O_i in a-In-Ga-O (In:Ga = 1:1), at a site where it rests at charge 0 as a peroxide ion, with O bonded to Ga at 1.89 Å, In at 2.21 Å, and O bonded to In at 2.15 Å, Ga at 2.27 Å, In at 2.37 Å; HSE06 (relaxed in HSE06) (remark: a learned potential made the glass; not checked against measurements, and a related check on crystals missed; one site in one model); U_eff: -0.29 eV
silicon, nitrogen interstitial next to arsenic at a substitutional site (N$_\text{i}$–As$_\text{Si}$), charge +1, spin 1/2, about C1 symmetry, nucleus: Si with 1 N at 1.74 Å and 3 Si at 2.29 to 2.63 Å, with the most spin; DD-PBE0 on HSE06 geometries (remark: this charge is never the stable one); atomic spin population (Voronoi partitioning): 0.377 electrons
indium gallium oxide (amorphous, 3 In per 1 Ga), metal with a share of the trapped electrons at an O vacancy (charge 0); HSE06 on r²SCAN geometries (remark: such values missed their lab check; a learned potential made the glass; some sites may ionize in a larger cell); average magnitude of C_Q(⁷¹Ga) over 9 such Ga sites: 16.9 MHz; lowest absolute value of e²qQ/h (C_Q) for ⁷¹Ga among 9 such sites occupied by gallium: 10.6 MHz; ⁷¹Ga nuclear quadrupole coupling constant C_Q (largest absolute value, 9 sites with Ga in that position): 22.8 MHz; 1σ site-to-site scatter of the unsigned ⁷¹Ga quadrupole coupling C_Q (e²qQ/h) for 9 sites where the atom in question is Ga: 4.4 MHz
Al at the Cu(111)/TiN(111) coincidence interface with N-terminated TiN, one solute atom per 0.66 nm², with TiN strained -2.4% and -2.4% to fit a 4:3 surface-cell match at 30° rotation; r2SCAN meta-GGA (remark: this method missed its lab check; an idealized interface, with no sites tried inside the TiN; may not be fully relaxed); Rice-Wang ΔW$_{sep}$ per solute, solute retained on the cleaved Cu surface (< 0 embrittling): 0.33 eV; ΔW$_{sep}$ per unit area, solute staying with the Cu slab on separation: 0.08 J/m²
substrate-free Hf$_{0.5}$Zr$_{0.5}$O$_2$ film with a thickness of 6 cation layers, cut parallel to the (001) plane of the polar Pca21 crystal, polarization along the c axis, alternating Hf/Zr layers, OH⁻ added to the positive side and H⁺ to the negative side, 1 of each per 26 Å² surface cell; r²SCAN on r²SCAN+rVV10 geometries (remark: not checked against measurements); surface energy σ (mean of both faces, relative to the crystal and free H2O at 0 K): 1.28 J/m²; formation energy relative to monoclinic P21/c bulk and gas-phase H$_2$O at 0 K: 407.5 meV per cation; parent-crystal ΔE vs. bulk monoclinic (P21/c): 55.3 meV per cation
the 180° domain wall on (100) in polar orthorhombic (Pca21) HfO2, with the tetragonal pattern kept and the polar layers in register, strained across the polar axis by +3% along a and 0% along b; r²SCAN+rVV10; average bond length of Hf in the domain interior: 2.160 Å; average bond length of Hf at the domain wall: 2.157 Å; Hf mean bond length (moving domain wall, transition state): 2.171 Å
wurtzite Al$_{0.75}$Sc$_{0.25}$N:Zn (12.5% of cation sites) with compensating N vacancies (4.17% of N sites), σ = 0, single SQS configuration, Al$_{30}$Sc$_{12}$Zn$_6$N$_{46}$; r²SCAN+rVV10; average effective coordination number of N: 3.8; average bond distance of N to its bonded neighbors: 1.933 Å
bcc W(100) surface with one Si adatom per surface cell, 161 Å² surface supercell; r2SCAN meta-GGA (remark: not checked against measurements; the bare face reconstructs in this cell); k∥-conserving fraction of electron reflection: 0.75; R$_{inter}$ (fraction of electrons reflected into another band): 0.36
SiO$_2$-capped Si$_{0.75}$Ge$_{0.25}$(001) pseudomorphically strained to silicon, Si atom (bonded to 1 H at 1.53 Å, 2 O at 1.67 to 1.68 Å and 2 Si at 2.37 to 2.58 Å; bonded to the added H; 0.4 Å into the Si0.75Ge0.25 from the interface) at interstitial H (charge -1; 0.7 Å into the amorphous SiO2 from the interface) in a stack; PBEsol ΔSCF on HSE06 geometries (remark: atoms' shifts narrowly missed their lab check; one small model of the interface; the alloy is an ordered stand-in; the frozen core made Si's shifts 12% too large in test molecules); Si 2p chemical shift relative to the same atom in the absence of the defect: -0.80 eV; initial-state term of ΔE$_B$(Si 2p) relative to the same atom in the defect-free model: -0.78 eV; contribution of final-state screening to the silicon 2p XPS shift compared with the same atom without the defect: -0.02 eV
NiSi$_2$ in amorphous form, melt-quenched, frozen ions; r²SCAN + Kubo-Greenwood on PBEsol geometries (remark: this method missed its lab check on glasses; such Si-rich glasses come out far too low; a learned potential made the glass); resistivity at 0 K: 163 μΩ cm
α-AlF$_3$(01$\bar{1}$2) with an added AlF$_3$ monomer, ligand transfer F* + AlCl(CH3)2 → CH3* + AlFCl(CH3), which hands CH3 to the added Al atom (originally bonded to 5 F; already with 2 CH3 in place of as many F), in-plane supercell area: 1.92 nm2; rev-vdW-DF2//r²SCAN+rVV10 (remark: r2SCAN+rVV10 missed its lab check on barriers; a higher saddle may lie on the way); activation energy from the adsorbed state: 1.80 eV; transition state energy with respect to the separated reactants: -0.16 eV
C (Fd-3m), Co on C's site, with the pure elements as reservoirs; rev-vdW-DF2 with HSE06 band edges (remark: not converged with the cell's size; not checked against measurements); defect formation energy with E$_F$ halfway between the VBM and CBM: 6.91 eV; energetically most favorable charge state, Fermi level halfway between VBM and CBM: 0.00 e
GaN(0001), with three Cl for every four top Ga atoms, etch step *GaCl + HCl(g) → *GaCl-Cl + H (on 1 N) (HCl splitting its H-Cl bond), N site, starting N-Ga bonds (Å): 1.93, 1.94, 1.95, 1.98, cell 1.05 nm²; rev-vdW-DF2//r²SCAN+rVV10 (remark: not checked against measurements; a higher saddle may lie on the way; a lower path may exist; the polar slab has an unscreened field; the saddle covers only a later part of the step; the saddle covers only part of the step); energy barrier for the back reaction: 0.98 eV
decomposition of surface-bound SiH$_3$SiHSiH$_3$ to surface-bound SiH$_3$SiH and SiH$_3$ on silicon-terminated Mo$_3$Si(110); optB88-vdW//rev-vdW-DF2 (remark: not checked against measurements; an adsorbate has partly split); Δ$_r$E for separately adsorbed species: -0.65 eV
Ir(CH$_2$CHCH$_2$)(CO)$_3$* → Ir(CO)$_3$* + CH$_2$CHCH$_2$* on Ir(111); harmonic transition-state theory on rev-vdW-DF2 (remark: this method missed its lab check on barriers; it probably has a faster way to split); log10 of the reverse rate constant in s⁻¹ at 300 °C, per site at unit coverages: 1.9; log10 of the fraction of gas-phase collisions with the surface that lead to reaction at 300 °C: 0.0
gallium zinc oxide (amorphous, 1 Ga per 1 Zn), O atom (bonded to 1 Ga and 3 Zn; 3.51 Å from the defect) at interstitial H (charge +1; as a hydroxyl; nearest metals Ga at 2.3 Å, Zn at 2.3 Å, Ga at 2.4 Å, Ga at 2.6 Å and Zn at 2.8 Å); r2SCAN meta-GGA (remark: not checked against measurements; a learned potential made the glass; without the cell's charged background, about 0.2 eV higher per unit of positive charge; with the core hole its sign may differ); O 1s XPS binding energy shift (initial-state approximation) referenced to the mean of all O sites in the defect-free film: -0.01 eV; ΔE$_B$(O 1s, initial state) with respect to the same site in the defect-free cell: 0.20 eV
single Ru adatom on 0.25 ML S/Ru(0001); DFT (PBEsol) (remark: the same calculation in r2SCAN+rVV10 missed its lab check on metal adatoms; functionals disagree on its spin; the added element's arrangement is assumed); adsorption energy relative to the free atom (negative = bound): -6.036 eV
reaction SiOCH(CH2N(CH3)2)(CH3)* → dmap* + Si* on Ni-terminated δ-Ni2Si(100) (axes b < a < c), dmap: 1-dimethylamino-2-propoxide; harmonic transition-state theory on r²SCAN+rVV10//rev-vdW-DF2 (remark: the same calculation in rev-vdW-DF2 missed its lab check on barriers; the saddle has no imaginary mode on a rigid slab); log₁₀ of the forward rate constant k$_f$ (s⁻¹) at 200 °C: 0.2; log₁₀ of the forward rate constant k$_f$ (s⁻¹) at 300 °C: 2.4; log₁₀ of the forward rate constant k$_f$ (s⁻¹) at 400 °C: 3.9
gas-phase dissociation In(EtCp)Me → InMe + EtCp; B2GP-PLYP-D3(BJ)//ωB97X-D3(BJ) (remark: not checked against measurements); BDE at 0 K: 1.22 eV
gaseous Co(tmeda), name: (tetramethylethylenediamine)cobalt; ωB97M-V//ωB97X-D3(BJ) (remark: not checked against measurements; a ground state's spin is unsure; not a one-electron transition, so may not be a spectrum's first strong band); vertical ionization energy: 4.46 eV
hydroxylated anatase TiO$_2$(001), OH_t density = 4.7 nm⁻² (t = terminal), reaction O-Ti(OiPr)3* + O3 → O-Ti(OiPr)2(OCMe2-OOOH)* (oxidant's insertion; following O-H* + Ti(OiPr)4 → O-Ti(OiPr)3* + iPrOH; the grafted Ti is bonded to one O and one OH of the surface), 1.28 nm² simulation cell; rev-vdW-DF2//r²SCAN+rVV10 (remark: not checked against measurements; one determinant describes ozone poorly); activation energy from the adsorbed state: 0.09 eV; E$_{TS}$ relative to separated reactants: -0.22 eV; activation energy for the back reaction: 2.09 eV; overall reaction barrier, maximum energy rise from any state to a subsequent state: 0.09 eV
low-density amorphous structure of InGaZnO$_4$ at 5.24 grams per cubic centimetre, Ga atom (bonded to 4 O; 3.69 Å from the defect) at an O vacancy holding two H (charge +2; as one H on metal and a hydroxyl; the missing O was bonded to 2 Ga and 2 Zn; nearest metals Ga at 1.8 Å, Ga at 1.9 Å, Zn at 2.6 Å, Zn at 3.4 Å and Zn at 3.6 Å); r2SCAN meta-GGA (remark: such values missed their lab check; a learned potential made the glass; includes a lasting rearrangement of the glass); quadrupole interaction constant C_Q of the ⁷¹Ga nucleus: -7.3 MHz; electric-field-gradient (EFG) asymmetry η: 0.64
I atom elimination from WO$_2$I$_2$ upon gas-phase electron capture to leave the WO$_2$I⁻ anion; PBE0-D3(BJ)//ωB97X-D3(BJ) (remark: not checked against measurements; includes a large, rough spin-orbit shift); thermochemical threshold E$_{th}$(0 K): 0.81 eV
gas-phase dissociation GeH3Ph⁺ → GeH3⁺ + Ph; ωB97M-V//ωB97X-D3(BJ) (remark: not checked against measurements); dissociation energy D_0: 2.71 eV